Computed values

Calculations on a surface N atom (bonded to 2 H, and to O of the adsorbate; 1.1 Å above the adsorbate-free surface's top heavy atom) beside reacted O3 (split into O2 (on Si) and H2NO (with NH2 from the slab, with no bond to the surface)) on (0001) surface of β-Si3N4 with NH2 and NH coverages of 6.0 and 6.0 nm⁻² (surface coverage 0.67 nm⁻²) with r²SCAN on r²SCAN+rVV10 geometries (remark: other products may be lower; less sure, as electrons probably drifted into a level that the hole pulls down) yield a Bader charge of N with the core hole (hole charge included) of -0.73 e.